Simulation summary

Within AM05, CaIrSn [P31m, No. 157] is found to have a DOS within ~0.4 eV of E_F of 0.495 states/eV per atom.
Within optB86b-vdW, a W substitutional on Sc in HfSbSc [P4/nmm, No. 129] (1 out of 8) is found to have a DOS within ~0.4 eV of E_F of 0.802 states/eV per atom.
A Te substitutional on P in CaFeP2Ru [I-4m2, No. 119] (1 out of 10) was studied in r2SCAN+rVV10, where its DOS within ~0.4 eV of E_F equals 0.397 states/eV per atom.
RuNi4Al5 [P4/m] was studied in AM05, where its DOS within ~0.4 eV of E_F equals 0.452 states/eV per atom.
Within r2SCAN+D3(BJ)-ATM+SOC, Sr substituting for Ca in BaCaIr2N2 [P-4m2] (1 in 4) is found to have a DOS within ~0.4 eV of E_F of 0.313 states/eV per atom.
A Ge substitutional on Si in AgRh2Si [P4/mmm, No. 123] (1 out of 8) was studied in HISS, where its DOS within ~0.4 eV of E_F equals 0.307 states/eV per atom.
Within MS2, AlB2-type titanium diboride is found to have a DOS within ~0.4 eV of E_F of 0.141 states/eV per atom.
A neutral C interstitial in Mg4SnSb [P4/mmm] (48-atom cell) was studied in HSE06, where its DOS within ~0.4 eV of E_F equals 0.310 states/eV per atom.
Pd substituting for Co (site 2 of 3) in Co3NiSi2 [Pmn21] (1 in 12) was studied in HSE06, where its DOS within ~0.4 eV of E_F equals 0.220 states/eV per atom, its spin polarization near the Fermi level equals 4.59 %, its total spin magnetic moment of the cell equals 13.44 μB and its highest spin moment of any atom equals 1.656 μB.
Within v2-sregTM, In substituting for Ru in Ru2Al3 [I4/mmm] (1 in 10) is found to have a DOS within ~0.4 eV of E_F of 0.288 states/eV per atom.
AlAu [P-6m2, No. 187] was studied in r2SCAN, where its DOS within ~0.4 eV of E_F equals 0.260 states/eV per atom.
Ti3N [R-3c] was studied in HSE06, where its DOS within ~0.4 eV of E_F equals 0.491 states/eV per atom.
A neutral B antisite on the Ni site (12-fold site) in BNi6Si2 [P31m, No. 157] (periodic cell with 27 atoms) was studied in PBEsol, where its DOS within ~0.4 eV of E_F equals 0.321 states/eV per atom.
Within r2SCAN, NiPd5 [R32, No. 155] is found to have a DOS within ~0.4 eV of E_F of 1.248 states/eV per atom, a spin polarization near the Fermi level of -47.08 % and a highest spin moment of any atom of 1.194 μB.
Within r2SCAN+SOC, a Sn substitutional on Si in NiSi (nickel monosilicide) [Pmmn, No. 59] (1 out of 16) (remark: doubtful: the cells may differ in a second way, such as a distortion that only some of them made, so their differences needn't come from the stated change) is found to have a DOS within ~0.4 eV of E_F of 0.291 states/eV per atom.
Within r2SCAN, Sc substituting for Zr in ZrRhGa [P-62m] (16.7% Sc) (remark: doubtful: the cell's symmetry or starting geometry may have kept it from a lower structure) is found to have a DOS within ~0.4 eV of E_F of 0.584 states/eV per atom.